Relaxed structures from a DFT study of interstitial H near the interface of monoclinic ZrO2(001) on amorphous SiO2

They can include metastable forms and reference structures, such as a clean host or a free molecule. Learned potentials proposed many of the starting structures, and made any amorphous part.

A periodic cell (HO356Si78Zr100, charge -1), relaxed in HSE06:
535
Lattice="11.6852 11.6515 0 -11.4247 11.6515 0 0 0 26.6745" pbc="T T T"
O -0.95 1.85 0.148
O 0.542 4.128 0.095
O 2.893 8.712 0.129
O -3.543 8.929 0.134
O 8.022 8.899 0.123
O -8.072 11.424 0.105
O 3.486 11.416 0.108
O -0.827 13.499 0.141
O 0.672 15.771 0.092
O 3.02 20.361 0.125
O 1.181 6.812 0.231
O 1.318 18.452 0.248
O -5.201 15.844 0.345
O 6.351 15.827 0.356
O 0.595 9.389 0.531
O 2.922 13.948 0.543
O -8.631 13.956 0.533
O 0.724 21.032 0.528
O -1.815 5.347 0.591
O 7.648 11.939 0.65
O -1.69 17.005 0.567
Zr -5.808 11.507 0.696
Zr 5.764 11.493 0.676
O -3.916 11.935 0.653
O -6.089 7.08 0.827
O 5.465 7.095 0.822
Zr 3.545 6.833 1.016
Zr -1.474 9.09 1.005
Zr 3.674 18.478 1.019
Zr -1.34 20.736 1.008
Zr 0.803 2.262 1.279
Zr -3.735 4.526 1.285
Zr 0.927 13.908 1.274
Zr -3.601 16.181 1.276
Zr -2.237 12.457 1.436
Zr 9.327 12.457 1.444
Zr -6.648 14.879 1.423
Zr 4.905 14.866 1.436
Zr 0.142 5.645 1.63
Zr -9.123 10.191 1.582
Zr 2.435 10.189 1.59
Zr 0.267 17.29 1.627
Zr -4.691 8.059 1.699
Zr 6.867 8.06 1.701
O 3.668 4.934 1.798
O -10.214 11.983 1.816
O 1.34 11.979 1.815
O -3.042 14.375 1.841
O 3.794 16.578 1.797
O -5.65 9.816 1.901
O 5.917 9.826 1.908
O 8.519 14.375 1.856
O -0.818 7.428 2.047
O -0.69 19.077 2.047
O -1.363 10.799 2.426
O 10.195 10.797 2.432
O -5.924 13.132 2.384
O 5.634 13.123 2.396
O -3.759 6.224 2.503
O -3.63 17.88 2.488
O 0.914 3.826 2.588
O -8.247 8.456 2.605
O 3.312 8.456 2.611
O 1.042 15.474 2.584
O -2.86 8.741 2.726
O 8.698 8.742 2.748
O -0.635 1.768 2.79
O 1.743 6.331 2.836
O -7.658 11.063 2.809
O 3.894 11.055 2.823
O -0.508 13.417 2.78
O 1.869 17.981 2.836
O -5.066 15.704 2.864
O 6.493 15.7 2.876
O -1.133 5.179 3.276
O 1.256 9.832 3.3
O -3.228 12.237 3.312
O 8.329 12.231 3.319
O -7.867 14.536 3.26
O 3.695 14.535 3.27
O -1.006 16.832 3.269
O 1.387 21.486 3.295
O -5.612 7.667 3.534
O 5.938 7.665 3.528
Zr -1.98 7.048 3.745
Zr -11.199 11.672 3.706
Zr 0.356 11.671 3.7
Zr -4.214 13.984 3.737
Zr 7.346 13.982 3.748
Zr 2.785 16.316 3.746
Zr 2.654 4.665 3.75
Zr -6.672 9.446 3.783
Zr 4.887 9.446 3.791
Zr -1.844 18.7 3.755
Zr -2.817 10.402 4.113
Zr 8.744 10.407 4.13
Zr -7.423 12.731 4.055
Zr 4.139 12.726 4.061
Zr -0.608 3.404 4.209
Zr -5.183 5.754 4.216
Zr 1.795 8.018 4.17
Zr -0.476 15.051 4.198
Zr -5.053 17.407 4.206
Zr 1.921 19.671 4.163
O 2.088 12.459 4.442
O 4.37 5.435 4.518
O -4.84 10.142 4.475
O 6.725 10.126 4.497
O -9.469 12.455 4.45
O -2.489 14.73 4.541
O 4.498 17.097 4.506
O -2.617 3.065 4.571
O -0.226 7.618 4.6
O -0.097 19.279 4.605
O 1.306 3.689 5.147
O -0.934 10.664 5.066
O 10.622 10.672 5.075
O -5.531 13.008 5.057
O 6.032 13.006 5.068
O 1.44 15.339 5.141
O -3.151 17.658 5.146
O -3.276 6.001 5.174
O -7.892 8.345 5.19
O 3.669 8.341 5.195
O -0.295 1.494 5.392
O -2.522 8.468 5.355
O -7.124 10.824 5.378
O 4.44 10.82 5.387
O -0.164 13.145 5.375
O -4.749 15.474 5.427
O 6.811 15.474 5.44
O 2.231 17.788 5.443
O -2.373 20.117 5.414
O 2.104 6.133 5.454
O 1.376 9.063 5.949
O -3.207 11.416 5.941
O -7.806 13.741 5.934
O 3.755 13.729 5.94
O 1.504 20.723 5.943
O -0.976 4.447 6.006
O 8.353 11.426 5.961
O -0.845 16.099 5.989
O -5.558 6.656 6.088
O 6.006 6.668 6.085
Zr 1.61 1.766 6.344
Zr -5.214 11.067 6.329
Zr 6.344 11.063 6.345
Zr 1.744 13.413 6.332
Zr -3.004 4.107 6.421
Zr 3.965 6.415 6.433
Zr -0.624 8.71 6.359
Zr -2.875 15.76 6.394
Zr 4.092 18.074 6.421
Zr -0.476 20.353 6.395
Zr -1.451 12.093 6.74
Zr 0.781 5.118 6.841
Zr -3.794 7.426 6.824
Zr 3.132 9.743 6.787
Zr -8.422 9.753 6.779
Zr 10.11 12.095 6.755
Zr -6.071 14.444 6.751
Zr 5.492 14.439 6.757
Zr 0.909 16.773 6.823
Zr -3.664 19.075 6.828
O -4.793 9.204 7.106
O 6.793 9.216 7.144
O -9.39 11.556 7.08
O 2.168 11.55 7.061
O 4.421 4.591 7.192
O -2.361 13.94 7.165
O 9.207 13.94 7.21
O 4.528 16.234 7.165
O -0.126 6.937 7.279
O -0.005 18.581 7.276
O -0.593 10.389 7.659
O -5.183 12.736 7.678
O 6.378 12.731 7.692
O 1.786 15.059 7.748
O -0.472 22.043 7.672
O 1.654 3.405 7.757
O -7.536 8.05 7.795
O 4.029 8.038 7.803
O -2.791 17.381 7.801
O -2.913 5.724 7.862
O 0.12 1.313 8.009
O -2.127 8.291 7.951
O -6.716 10.617 7.961
O 4.843 10.611 7.97
O 0.253 12.964 7.993
O -4.329 15.319 8.033
O 7.228 15.32 8.049
O 2.485 5.959 8.086
O 2.609 17.63 8.071
O -1.978 19.92 8.086
O -2.539 11.781 8.52
O 2.142 21.049 8.534
O 2.034 9.401 8.552
O 9.023 11.767 8.57
O -7.119 14.122 8.574
O 4.443 14.127 8.576
O -0.329 4.755 8.676
O -4.832 7.12 8.72
O 6.716 7.106 8.72
O -0.183 16.417 8.656
Zr -10.452 11.228 8.932
Zr 1.114 11.235 8.921
Zr -3.431 13.562 8.941
Zr 3.354 4.262 9.047
Zr -5.831 8.904 8.979
Zr 5.714 8.893 8.992
Zr 8.133 13.589 8.982
Zr 3.48 15.915 9.011
Zr -1.241 6.626 9.083
Zr -1.109 18.234 9.125
Zr -6.681 12.276 9.312
Zr 4.877 12.274 9.312
Zr 0.171 2.95 9.436
Zr -2.079 9.925 9.356
Zr 9.44 9.944 9.391
Zr 0.296 14.594 9.417
Zr -4.393 5.29 9.535
Zr 2.507 7.624 9.509
Zr -4.263 16.921 9.477
Zr 2.637 19.298 9.482
O -4.102 9.663 9.725
O -8.69 11.917 9.699
O 2.865 11.946 9.681
O 7.451 9.614 9.778
O -1.697 14.122 9.92
O -6.266 16.583 9.921
O 5.266 16.607 9.88
O -1.822 2.479 9.993
O 0.549 7.13 9.958
O 0.662 18.837 9.96
O -0.206 10.3 10.208
O -0.101 21.887 10.229
O 2.033 3.229 10.348
O -4.788 12.533 10.274
O 6.769 12.538 10.285
O 2.162 14.891 10.347
O -7.123 7.837 10.415
O 4.467 7.826 10.43
O -2.399 17.079 10.426
O -1.778 8.12 10.49
O 0.482 1.003 10.609
O -2.529 5.495 10.613
O -6.359 10.326 10.55
O 5.19 10.328 10.558
O 0.629 12.696 10.624
O -4.007 14.984 10.575
O 7.543 15.008 10.584
O 2.893 5.661 10.698
O 2.985 17.314 10.663
O -1.651 19.621 10.805
O -2.505 11.084 11.141
O -7.058 13.289 11.099
O 4.48 13.295 11.097
O 2.249 20.588 11.14
O 2.135 8.851 11.16
O 9.024 11.025 11.186
O -0.179 3.937 11.348
O -0.089 15.589 11.29
O -4.854 6.202 11.517
Zr -4.412 10.581 11.623
Zr -9.076 12.883 11.573
Zr 2.485 12.884 11.574
Zr -2.136 15.323 11.637
O -4.653 17.853 11.586
Zr -2.209 3.704 11.722
Zr 4.752 5.98 11.688
Zr 0.027 8.289 11.726
Zr 7.103 10.553 11.661
Zr 4.859 17.645 11.656
Zr -5.241 13.889 11.823
Zr 6.304 13.908 11.81
Zr 0.241 19.983 11.761
Zr 3.857 9.531 11.925
Zr -7.677 9.564 11.925
Zr -0.707 11.642 11.878
Zr 10.825 11.633 11.88
Zr 1.693 16.299 12.065
Zr 1.539 4.674 12.16
O 2.986 11.214 12.323
O -3.912 8.906 12.416
O 7.568 8.851 12.447
O -8.499 11.246 12.377
Zr -3.081 7.143 12.458
O 5.153 15.567 12.506
Zr -2.951 18.777 12.472
O -6.355 15.534 12.553
O 1.602 18.596 12.601
O 1.416 6.852 12.699
O -0.457 9.935 12.71
O -0.349 21.571 12.739
O -1.183 7.177 12.791
O 9.765 13.218 12.846
O 2.622 2.898 12.865
O 7.324 12.344 12.923
O -4.162 12.359 12.914
O -1.725 13.332 12.871
O 2.697 14.584 12.905
O -7.55 7.796 13.037
O 3.989 7.783 13.036
O -6.051 10.619 13.122
O 5.447 10.627 13.136
O 7.769 14.745 13.09
O -3.746 14.763 13.085
O -2.002 16.658 13.135
O -10.741 12.264 13.212
O 3.368 5.455 13.322
O 0.764 12.23 13.3
O 3.427 17.113 13.314
O -0.849 18.785 13.257
O -1.729 4.344 13.535
Si 2.729 6.919 13.646
O -6.593 13.265 13.648
O 4.949 13.317 13.619
Si -7.373 14.772 13.587
Si 4.162 14.817 13.573
Si 2.855 18.605 13.618
Si -3.126 13.39 13.689
Si 8.387 13.361 13.683
O 0.599 16.491 13.675
O 0.822 4.538 13.967
Si -0.756 17.286 13.981
Si 5.158 11.766 14.246
O 1.587 9.802 14.338
Si -6.357 11.716 14.268
O 1.717 21.527 14.312
O -3.5 6.801 14.38
Si -10.735 11.341 14.524
O -3.227 18.695 14.473
Si -0.544 3.946 14.578
Si 0.754 11.232 14.558
H -0.466 2.49 14.718
O 3.829 11.365 15.022
O 2.396 7.421 15.149
O 10.877 11.068 15.127
O -7.609 11.19 15.105
O -7.479 15.187 15.104
O 4.109 15.252 15.085
O 2.426 19.112 15.099
O -0.729 10.869 15.157
O 8.311 13.314 15.308
O -3.218 13.361 15.314
O -5.257 11.887 15.428
O 6.226 11.896 15.442
Si 1.749 8.822 15.636
O -0.924 17.04 15.579
Si 1.766 20.511 15.588
O -2.282 8.752 15.653
O 9.078 9.189 15.744
Si -3.131 7.373 15.829
O -9.921 11.998 15.784
O 1.508 11.886 15.87
Si -3.053 19.374 15.91
O -0.769 4.46 16.093
O 0.241 20.389 16.095
Si -0.945 21.514 16.14
Si -1.042 9.627 16.157
O 0.278 8.677 16.265
Si -8.626 11.19 16.339
Si 2.914 11.222 16.325
Si -4.514 13.027 16.279
Si 7.014 13.017 16.28
O -5.433 14.357 16.533
O 6.14 14.377 16.521
Si 4.766 15.254 16.544
O -4.478 7.715 16.649
O 6.919 7.861 16.585
Si -6.828 15.208 16.565
O -9.014 9.642 16.691
O 2.711 9.64 16.662
O -2.336 6.372 16.831
O 4.743 5.122 16.92
O 4.937 16.813 16.907
Si -1.004 17.502 17.122
O -2.195 18.59 17.072
Si -1.124 5.432 17.3
O -7.928 14.562 17.549
O 3.652 14.625 17.519
O -1.359 10.231 17.608
O 10.403 10.473 17.619
O -8.036 11.925 17.637
O 3.549 11.979 17.59
O 0.421 18.133 17.571
O 0.153 6.341 17.71
O -4.167 12.384 17.721
O 7.352 12.376 17.725
O -6.775 7.713 17.758
O 4.667 7.691 17.751
Si -5.25 8.287 17.92
Si 6.164 8.326 17.914
O -5.028 9.882 17.956
O 6.383 9.919 18.007
Si 4.234 6.152 18.064
Si 4.458 17.832 18.072
O 2.659 6.048 18.342
O -1.278 16.354 18.278
Si -8.358 13.298 18.439
Si 3.233 13.349 18.393
O 2.88 17.747 18.355
O -1.459 4.555 18.644
O 1.667 13.385 18.742
O 1.503 1.679 18.823
Si -4.423 11.15 18.764
Si 7.094 11.152 18.779
Si 1.193 6.351 18.936
Si 1.38 18.031 18.863
Si -1.415 10.675 19.142
Si 10.164 10.731 19.18
O 6.711 7.719 19.327
O 5.04 5.672 19.378
O -4.745 7.72 19.368
O 8.553 10.809 19.424
O -0.564 12.027 19.365
O 5.279 17.326 19.37
O -2.994 10.862 19.489
O 10.935 12.086 19.601
O 1.211 7.781 19.668
O -7.428 13.339 19.744
O 4.161 13.387 19.698
Si -0.607 16.032 19.75
O 1.351 19.404 19.694
O 0.798 16.846 19.804
O -5.546 11.47 19.881
O 6.025 11.505 19.939
Si 0.526 13.108 19.855
Si 0.439 1.438 20.027
O 0.694 5.232 20
O -0.295 14.479 20.031
O -0.582 21.184 20.041
Si -0.673 4.354 20.056
O -0.731 9.54 20.075
Si -5.267 6.445 20.208
Si 6.203 6.443 20.172
O -0.273 2.831 20.367
O -3.98 17.109 20.411
O -4.02 5.475 20.497
O -9.676 10.118 20.534
O 1.853 10.156 20.507
Si 0.711 8.994 20.578
Si 0.844 20.629 20.583
Si -6.553 12.406 20.719
Si 4.981 12.454 20.719
O -1.566 16.475 20.985
O 1.297 12.595 21.208
O -1.621 4.813 21.285
O -10.157 12.536 21.319
O -5.989 6.839 21.617
O 5.535 6.836 21.604
Si 2.219 11.301 21.608
O -7.659 11.557 21.587
O 3.817 11.649 21.557
O -5.567 13.371 21.552
O 5.956 13.405 21.577
Si -3.03 16.641 21.626
Si -9.257 11.221 21.66
Si -3.137 4.998 21.764
O 0.571 8.554 22.136
O -6.15 15.87 22.089
O 5.412 15.89 22.119
O 0.669 20.195 22.139
O -3.637 15.225 22.209
O 7.912 15.23 22.296
Si -5.148 14.645 22.433
Si 6.397 14.657 22.473
Si 5.098 5.717 22.689
Si 5.228 17.389 22.707
O -3.054 17.815 22.771
O -3.205 6.184 22.884
O -9.713 10.59 23.102
O 1.755 10.687 23.059
O 3.604 5.854 23.225
O 3.725 17.516 23.224
Si 0.78 9.424 23.483
Si 0.928 21.033 23.498
O -5.516 5.89 24.014
O -0.646 9.927 24.029
O -5.364 14.118 23.958
O 6.186 14.108 23.987
O -5.344 17.518 23.964
Si -3.939 18.278 24.068
O -0.473 21.594 24.052
Si -4.114 6.646 24.155
O 7.23 8.201 24.319
O -4.365 8.221 24.366
O -1.204 12.359 24.432
O 10.348 12.363 24.442
O -0.202 3.001 24.521
O 1.708 4.74 24.459
O -0.073 14.647 24.516
O 1.854 16.364 24.455
O 8.422 10.441 24.552
O -3.16 10.465 24.556
Si 3.232 5.198 24.667
O 1.361 8.503 24.678
O -7.881 13.095 24.673
O 3.664 13.097 24.683
Si 3.367 16.85 24.668
O 1.477 20.083 24.681
O -0.786 5.511 24.866
Si -1.64 10.856 24.879
Si 9.932 10.854 24.889
O -0.616 17.172 24.854
Si -6.605 14.092 24.974
Si 4.94 14.091 24.993
O -7.269 15.556 25.015
O 4.291 15.559 25.026
Si 0.332 4.39 25.164
Si 0.475 16.031 25.159
Si -0.356 1.622 25.304
Si -0.228 13.269 25.301
Si -4.183 9.495 25.371
Si 7.395 9.462 25.35
O -3.179 17.714 25.386
O -3.358 6.078 25.479
O -10.284 12.715 25.742
O 3.47 6.227 25.834
O -5.507 10.305 25.777
O 6.073 10.276 25.767
O 1.268 12.713 25.751
O 3.594 17.882 25.834
Si -1.791 6.248 25.894
Si -1.64 17.902 25.867
O -1.344 7.762 26.101
Si 2.899 12.744 26.073
Si -8.653 12.75 26.062
O -1.196 19.414 26.096
Si 1.395 8.297 26.279
Si 1.523 19.931 26.285
O -6.172 13.51 26.439
O -1.501 10.843 26.496
O 10.057 10.843 26.507
O 5.374 13.498 26.452
